First-principles data

scalar-relativistic r2SCAN gives a free pair of neutral molybdenum and lutetium atoms (lowest-lying electronic state obtained) a highest occupied orbital energy (0.8 Å apart) of -5.58 eV, a highest occupied orbital energy (0.9 Å apart) of -4.60 eV, a highest occupied orbital energy (1 Å apart) of -4.13 eV, a highest occupied orbital energy (1.1 Å apart) of -3.89 eV, a highest occupied orbital energy (1.2 Å apart) of -3.79 eV and a highest occupied orbital energy (1.3 Å apart) of -3.73 eV.
r2SCAN with half a core hole predicts that an O atom (neighbours Ga at 1.80 Å (which has 4 O), Zn at 1.94 Å (4 O), Zn at 1.95 Å (4 O)) in melt-quenched amorphous InGaZnO4 (quench rate 3 K/ps) (pristine, quenched model 1, 1 eV broadening, energies calibrated against the measured ZnO peak) (remark: such values missed their lab check; a learned potential made the glass) has an onset of the O K-edge absorption (where the cross-section reaches 0.25 Mb) of 532.19 eV, a centroid of the O K-edge absorption (over 528 to 548 eV) of 539.04 eV, a peak energy of the O K-edge absorption (1st of 2 peaks) of 536.9 eV and a peak energy of the O K-edge absorption (2nd of 2 peaks) of 544.6 eV.
transition-state theory with Eckart tunneling on PW6B95-D3(BJ)//ωB97X-D3(BJ) predicts that the gas-phase silylation Pt(CH2CHCH2)2 + Si2H6 → Pt(CH2CHCH2)(SiH3) + SiH3CH2CHCH2 (remark: not checked against measurements; the pair may be trapped as a complex) has a log10 of the rate constant in cm³ molecule⁻¹ s⁻¹ (100 °C, high-pressure limit) of -20.7, a log10 of the rate constant in cm³ molecule⁻¹ s⁻¹ (200 °C, high-pressure limit) of -19.4, a log10 of the rate constant in cm³ molecule⁻¹ s⁻¹ (300 °C, high-pressure limit) of -18.6 and a log10 of the rate constant in cm³ molecule⁻¹ s⁻¹ (400 °C, high-pressure limit) of -18.0.
a collision-limit estimate on PBE0-D3(BJ) with Lindemann falloff predicts that the gas-phase reaction Hhfac → hfac + H (Hhfac: hexafluoroacetylacetone (enol), hfac: hexafluoroacetylacetonate) (remark: not checked against measurements) has a log10 of an upper bound on the rate constant in s⁻¹ (300 °C, in 100 Pa of N2) of -20.1.
DFT (r2SCAN) gives S impurity at the (11-24) symmetric tilt boundary with [1-100] tilt axis in hexagonal close-packed Ru (one segregated atom for every 0.65 nm² of boundary) (remark: this method missed its lab check) a segregation energy from a substitutional site in bulk Ru (negative if bound) (most stable site) of -2.37 eV.
r2SCAN+rVV10 gives a single Mo atom adsorbed on Si(111) with a monolayer of F (one atop each top-layer Si atom) (remark: this method missed its lab check on metal adatoms; functionals disagree on its spin; an idealized termination; one such structure, met by chance) an adsorption energy from the free atom, once it has entered or rearranged the surface of -3.711 eV.
RPBE//rev-vdW-DF2 predicts that the reaction chain-C6* → 2 CCC* on Ni/Si-terminated NiSi(111) (chain-C6: a chain of bare carbon atoms) (remark: the surface itself rearranges; the barrier may be too low, as DFT didn't follow the whole path) has an activation barrier from the adsorbed reactant of 1.53 eV.
r2SCAN with semicore states predicts that an O atom (bonded to 3 In at 2.13 to 2.20 Å) in non-crystalline In-Ga oxide of metal composition In:Ga = 3:1 (quenched structure 4, no defects) (remark: such values missed their lab check; a learned potential made the glass) has a quadrupole coupling C_Q of ¹⁷O of -3.48 MHz.
r2SCAN+rVV10 on rescaled rev-vdW-DF2 geometries predicts that one carbon atom incorporated on the silicon sublattice of CoSi at 3.0 Å below the Co/Si-terminated (100) face (optimized geometry has C off its nominal site) (remark: the same calculation in rev-vdW-DF2 missed its lab check on pure metals; the slab may have a lower magnetic state) has a segregation energy (from the like site 4.4 Å deep, negative if this site is favored) of -0.11 eV.
B2GP-PLYP-D3(BJ)//ωB97X-D3(BJ) predicts that the gas-phase ion-pair formation e⁻ + AlMe2(NH2) → AlMe(NH2)⁺ + CH3⁻ + e⁻ (remark: not checked against measurements) has a thermochemical threshold energy at 0 K of 9.91 eV.
r2SCAN+rVV10 gives wurtzite AlN with Er on 4.17% of the cation sites (stress-free, one quasi-random Al46Er2N48 cell, single domain) (remark: this method missed its lab check) a piezoelectric constant d33 of 6.0 pm/V, a piezoelectric constant d31 of -2.5 pm/V, a piezoelectric constant d15 of -2.9 pm/V and a piezoelectric constant d33,f of a clamped film (along c) of 4.41 pm/V.
B2GP-PLYP-D3(BJ)//ωB97X-D3(BJ) predicts that the reaction CO(OH)2(g) + e⁻ → H⁺(g) + HOCO2⁻(g) + e⁻ (parent molecule: carbonic acid) (remark: not checked against measurements) has a thermochemical threshold energy at 0 K of 14.52 eV.
ωB97M-V//r2SCAN+rVV10 with a CCSD(T) cluster correction predicts that the etch step (*O)SiF3 + HCl(g) → *OH + SiClF3(g) (HCl breaking the last Si-O back bond; once the site has reacted with 1 HF) on amorphous SiO2 slab with an areal density of 4.1 OH per nm² (reactant-state bonds at one Si centre: r(Si–F) = 1.56/1.57/1.57 Å, r(Si–O) = 1.59 Å, cell area = 1.45 nm²) (remark: not checked against measurements; one patch of a glass that a learned potential made; one site of one small amorphous model; the surface is metastable, as it has a lower form) has an adsorption energy before reaction (negative if bound) of -0.27 eV, a reaction energy (from the separated reactants to the separated products) of 0.55 eV, a reaction energy (from the separated reactants to the adsorbed products, before desorption) of 0.17 eV and a desorption energy of the gaseous product of 0.38 eV.
r2SCAN-D4//PBE0-D3(BJ) gives the gas-phase reaction [Sb(OH)3]2 → 2 Sb(OH)3 (remark: not checked against measurements) a dissociation enthalpy at 298 K of 69.5 kJ/mol.
r2SCAN+rVV10 predicts that a free-standing (100) film of 6 cation layers cut from β (C2/m) Ga2O3 (indexed on a 12.2 × 3.0 × 5.8 Å cell, at +2% biaxial strain, bare) (remark: not checked against measurements) has an effective coordination number in cation layer 1 (counted from the surface, mean of both faces) of 4.4, an effective coordination number in cation layer 2 (counted from the surface, mean of both faces) of 4.9 and an effective coordination number in cation layer 3 (counted from the surface, mean of both faces) of 4.9.
r2SCAN+rVV10 gives a shorted capacitor of tetragonal (P4mm) BaTiO3 (001) between RuO2-ended SrRuO3(001) electrodes (25 cation planes thick, ending in BaO, cubic perovskite SrRuO3 strained to fit the film, abrupt single-domain model) (remark: the same calculation in HSE06 missed its lab check; sensitive to spin; a band edge is near the Fermi level in r2SCAN+rVV10, so carriers may spill into the film) an electron barrier (interface that the polarization points away from) of 1.14 eV, an electron barrier (interface that the polarization points toward) of 0.23 eV, a hole barrier (interface that the polarization points away from) of 1.07 eV and a hole barrier (interface that the polarization points toward) of 1.98 eV.
DFT (r2SCAN) predicts that germanium substituting for tantalum in anosovite-type Ta3N5 (occupying 8f with 6 N neighbours at an average 2.09 Å) (remark: this charge state isn't settled) has a Bader charge of the Ge atom (defect charge +3) of 2.21 e, a Bader charge of the Ge atom (defect charge +2) of 2.20 e and a Bader charge of the Ge atom (defect charge -1) of 2.15 e.
DFT (r2SCAN) gives H interstitial in 1:1:2 (In:Ga:Zn) amorphous In-Ga-Zn oxide (162-atom supercell, sample 3, EF at the CBM, referenced to ½H2) (remark: a learned potential made the glass; not checked against measurements; includes a lasting rearrangement of the glass) a formation energy at the most stable site (charge -1, as a hydroxyl beside two trapped electrons) of 0.81 eV.
LDA on r2SCAN+rVV10 geometries predicts that a T-phase (P42/nmc) ZrO2 (101) film with 5 layers of metal ions and vacuum on both sides (Miller indices referred to a 3.6 × 3.6 × 5.2 Å cell, 2 H2O adsorbed per 45 Å² surface cell on each side) (remark: not checked against measurements) has an energy relative to the bulk monoclinic (P21/c) phase and free H2O at 0 K of 144.4 meV per cation and an energy of the crystal that it was cut from relative to the bulk monoclinic (P21/c) phase of 54.7 meV per cation.
r2SCAN ΔSCF on r2SCAN+rVV10 geometries gives a C atom (in CHO2, which has no bond to the surface; bonded to H and 2 O) of reacted HCOOH (split into CHO2 (with no bond to the surface) and H (on N)) on AlN(0001) with 75% NH2 and 25% NH3 on the top-layer Al sites (1.00 nm⁻² coverage) (remark: not checked against measurements; the slab has an unscreened polarization field; other products may be lower) a core-level C 1s binding-energy shift (relative to C bonded to H and 2 O in gaseous HCOOH) of -4.08 eV, an initial-state part of the C 1s shift (relative to C bonded to H and 2 O in gaseous HCOOH) of -2.40 eV and a final-state (screening) part of the C 1s shift (relative to C bonded to H and 2 O in gaseous HCOOH) of -1.68 eV.
r2SCAN+rVV10 predicts that the band of the rock of CH2 bonded to C and N (mixed with the rock of CH3 bonded to C; rock of NH2 bonded to Si; the lower in wavenumber of 2 such; one mode per cell) at the reacting site after the step N-H* + Hf(NEtMe)4 → N-Hf(NEtMe)3* + HNEtMe on β-Si3N4(0001) covered with NH2 (6.0 nm⁻²) and NH (6.0 nm⁻²) (cell covering 1.5 square nanometres) (remark: the product may have lower forms) has a share of the named motion in the band of 32 %.
r2SCAN+rVV10//rev-vdW-DF2 gives the conversion of surface-bound SiI3OC(CH3)(CHC(CH3)(O)) to surface-bound SiI2OC(CH3)(CHC(CH3)(O)) plus one I adatom on the silicon-terminated (011) face of PtSi (b the shortest axis, c the longest) (remark: the same calculation in rev-vdW-DF2 missed its lab check; a lower, chelated state may have been missed; the barrier may be too low, as DFT didn't follow the whole path) an activation barrier from the adsorbed reactant of 0.11 eV.
r2SCAN+rVV10 gives the reaction [C5H9O2]* + MoO2Cl2 → Cl* + [C5H9O2]MoO2Cl* at a full inhibitor layer of pivalic acid (bound by tBuCOOH → C5H9O2* + ½ H2; 3.9 per nm²), less one molecule per cell, on clean TiN(100) (cell footprint 1.78 nm²) (remark: an unconfirmed saddle; other bonds change too) a reacting Mo-O distance at the transition state of 1.97 Å, a reacting Cl-Ti distance at the transition state of 2.40 Å and a reacting Mo-Cl distance at the transition state of 3.45 Å.
r2SCAN+rVV10 predicts that the reaction Hf* + 4 Cl* + 2 CH4(g) → Hf vacancy + HfCl2(CH3)2(g) + 2 HCl(g) at a top Hf atom (originally bonded to 4 O and 3 Cl) on chlorinated (-111)-oriented slab of monoclinic HfO2 with 9.2 × 10¹⁴ chlorine atoms per cm² (simulation cell with a 1.31 nm² cross-section parallel to the surface) (remark: this method missed its lab check on which materials etch; includes the strain of a crowded layer; may include a rearrangement of the surface) has an overall reaction energy per atom removed of 5.83 eV.
DFT (r2SCAN) predicts that an O atom (bonded to 3 In and 1 Zn at 2.03 to 2.29 Å) in amorphous In-Ga-Zn oxide (In:Ga:Zn = 5:1:6) (defect-free, quenched sample 1) (remark: such values missed their lab check; a learned potential made the glass) has a quadrupole coupling C_Q of ¹⁷O of 3.41 MHz and a field-gradient asymmetry η of 0.68.
harmonic transition-state theory on optB88-vdW//rev-vdW-DF2 gives the reaction Cu(acac)* → Cu(CH3C(O)CHC(CH2)O)* + H* on Al-terminated θ-CuAl2(001) (acac: acetylacetonate) (remark: the same calculation in rev-vdW-DF2 missed its lab check on barriers; the surface itself rearranges) a log10 of the forward rate constant in s⁻¹ (200 °C) of -0.9, a log10 of the forward rate constant in s⁻¹ (300 °C) of 1.6, a log10 of the forward rate constant in s⁻¹ (400 °C) of 3.5 and a log10 of the backward rate constant in s⁻¹ (300 °C, per site at unit coverages) of 4.8.
r2SCAN+rVV10 predicts that an isolated slab of 4 cation layers cleaved from bulk rutile SnO2 (P42/mnm) along the (110) plane (clean slab) (remark: not checked against measurements) has a mean cation Bader charge in cation layer 1 (counted from the surface, mean of both faces) of 2.52 e and a mean cation Bader charge in cation layer 2 (counted from the surface, mean of both faces) of 2.60 e.
optB88-vdW//rev-vdW-DF2 predicts that the bond scission of adsorbed WOCl that gives WCl* and O* on tungsten (110) (remark: this method puts whole depositions too far uphill) has a reaction energy (each species adsorbed separately) of 0.07 eV.
LC-ωPBE-D3(BJ)/SMD//B3LYP-D4 gives the hydrolysis in aqueous acid (H3O⁺) of the silicon–nitrogen bond of SiH2(NH2)-NHSiH3 (a cluster representing hydrogen-rich nitride or polysilazane) (3 extra explicit H2O, [etchant] = 1 M, associative pathway) (remark: this method missed its lab check; probably overstates the barrier, as another protonated group would leave first; rough, as its top isn't a saddle; ωB97M-V's Si-N barriers are far below those from measured etch rates) a Gibbs energy barrier at 25 °C (largest rise from the reactants or any minimum reached first) of 25.8 kJ/mol and a log10 of the Eyring rate per bond in s⁻¹ (25 °C, 1 mol/L of etchant) of 8.3.
DFT (r2SCAN) predicts that an B atom inserted into amorphous WN (initially placed in the largest voids and relaxed, averaged over sites) (remark: this method missed its lab check; a learned potential made the glass; the glass settled further at some sites; single hops understate the barrier to diffusion) has a barrier of the easiest single hop of 1.51 eV and a solution energy at the easiest hop's saddle (against bulk B) of 1.59 eV.
r2SCAN+rVV10//rev-vdW-DF2 gives SiBrI* → SiBr* + I* on the Si-terminated C54-TiSi2(111) surface (remark: the same calculation in rev-vdW-DF2 missed its lab check; no saddle, as the path falls straight to the products) an energy of the proposed path's top above the adsorbed reactant of 0.45 eV.
r2SCAN+rVV10 gives charge-compensated Sr-doped HfO2, space group Pbcn (No. 60), 3.12% cation-site doping, 1.56% of O sites vacant (polar-phase (001) in-plane lattice, ε∥ = -2%, this phase in its lowest-energy epitaxial orientation, single quasirandom Hf31SrO63 supercell) (remark: not checked against measurements) an energy relative to the polar Pca21 film of 46.5 meV per formula unit.